- Ta2Mn (space group I4/mmm), (001) surface, 4.8 Å film: PBEsol+DMFT largest paramagnetic-state d-shell local moment at long times 0.670 Bohr magnetons, max. d-shell μ_inst 1.889 Bohr magnetons, quasiparticle mass enhancement factor m*/m_b 1.726